Simulation summary

- ErGa (001) [Cmcm], terminated by ErGa over ErGa: r2SCAN meta-GGA E_vac − E_F 3.45 eV
- C15 ZrZn2 [Fd-3m], (100) surface, ending in 2 Zn over Zr: r2SCAN meta-GGA E_vac − E_F 4.23 eV
- HfZr2Si2 (100) [P4/mbm], terminated by a half-occupied layer of Hf over Si: r2SCAN meta-GGA E_vac − E_F 3.69 eV
- TlCrTe2 (10-10) [P-3m1], terminated by Te over TlCr: r²SCAN+rVV10 E_vac − E_F 4.84 eV
- SrIr4B4 (100) [P42/n], terminated by Ir over IrB: r2SCAN meta-GGA E_vac − E_F 5.59 eV
- Ag2CuGeS4 (101) [I-4], terminated by S over Cu: r2SCAN meta-GGA E_vac − E_F 6.25 eV
- Y2Cu2In (110) [P4/mbm], terminated by a half-occupied layer of Y over Cu: r2SCAN meta-GGA E_vac − E_F 3.62 eV
- Nb4CrSi3 (110) [I4/mcm], terminated by Cr2Si2 over 2 Nb: r2SCAN meta-GGA E_vac − E_F 4.77 eV
- Ti3InN (010) [Cmmm], terminated by a half-occupied layer of In over 2 Ti: r2SCAN meta-GGA E_vac − E_F 4.32 eV
- CrAu4 (110) [I4/m], terminated by Au over Au and Cr: r2SCAN meta-GGA E_vac − E_F 4.89 eV
- Pt3Sb (001) [I4/mmm], terminated by a half-occupied layer of Sb over 2 Pt: r2SCAN meta-GGA E_vac − E_F 4.86 eV
- C15 LaIr2 (100), terminated by a half-occupied layer of La over 2 Ir: r2SCAN meta-GGA E_vac − E_F 3.40 eV
- EuCdSn [P63mc], (10-10) surface, ending in 2 Eu over CdSn: r2SCAN meta-GGA E_vac − E_F 2.30 eV
- Y4Ag2GaAl (0001) [R-3m], terminated by a half-occupied layer of Ag over Y: r2SCAN meta-GGA E_vac − E_F 2.88 eV
- Er2Rh3Si [R-3m], (01-12) surface, ending in Er over 2 Rh: r2SCAN meta-GGA E_vac − E_F 3.30 eV
- Mg4Ag2In5 [P2/m], (100) surface, ending in half a plane of In over In and Mg: r2SCAN meta-GGA E_vac − E_F 4.19 eV
- La4Pd10In21 (001) [C2/m], terminated by In over In and Pd: r2SCAN meta-GGA E_vac − E_F 3.49 eV
- Mn3Co4Si (101) [I4/mmm], terminated by Mn over Co, Mn, Co and Mn: r2SCAN meta-GGA E_vac − E_F 4.05 eV
- W5Ge3 [I4/mcm], (101) surface, ending in W over Ge: r2SCAN meta-GGA E_vac − E_F 4.57 eV
- TiNb5Ir2 [P-4m2], (100) surface, ending in Nb over TiNbIr: r2SCAN meta-GGA E_vac − E_F 3.74 eV
- UCr2Al20 (111) [Fd-3m], terminated by 3 Al over 3 Al and U: r2SCAN meta-GGA E_vac − E_F 4.14 eV
- Zr6FeGa2 (0001) [P-62m], terminated by a half-occupied layer of Zr3Fe over Zr3Ga2: r2SCAN meta-GGA E_vac − E_F 3.20 eV
- CrB-type LaGa (001), terminated by LaGa over LaGa: r2SCAN meta-GGA E_vac − E_F 2.81 eV
- ZrAuGa (0001) [P-6m2], terminated by Au over Ga: r2SCAN meta-GGA E_vac − E_F 4.94 eV